Within PBE+D3(BJ), Mo4SSeTe6 [Pm] (-1% uniaxial strain along [010]) is found to have an electron effective mass m* of 0.51 m_e.
ordered Si0.5Ge2.5N4 [Pm] (+1.6% biaxial strain in the (001) plane, other dimensions held) was studied in PBE (remark: doubtful), where its mh* (harmonic average over directions) equals 1.698 m_e.
Within rigid-ion Morse (force field), Ba6SiGeO10 [I-42m] (+1% biaxial strain in the (110) plane) is found to have a strain-induced change in total energy of 1.292 meV/atom and a mean in-plane stress (negative in compression) of 1.175 GPa.
ordered PdGa0.5Al1.5 [Fmm2] was studied in PBEsol, where its ΔHf equals -0.53 eV atom⁻¹.
Within PBEsol, Cl3 P1 Y2 [P4/mmm] (-1.5% biaxial strain in the (100) plane) is found to have a N(E) within ~0.2 eV of EF of 0.234 states/eV per atom, a strain-induced change in total energy of 7.550 meV/atom and a mean in-plane stress (negative in compression) of -2.825 GPa.
cubic WO3 (+1% biaxial strain in the (001) plane, other dimensions held) was studied in PBEsol, where its calculated lowest direct band-gap energy E_dir equals 1.534 eV. In the lab, unstrained WO3 (P21/c) shows a smallest direct gap of 3.5 eV (direct optical gap, photoelectrochemical).
Within LDA, Bi2Sb2Se3STe2 [Pm] (+1.5% shear strain between [100] and [010]) is found to have a calculated energy band gap of 0.36 eV.
Within PET-OMat-S (machine-learned potential), ordered HgSe0.25S0.75 [P-43m] is found to have a volume per atom of 27.9 A^3/atom.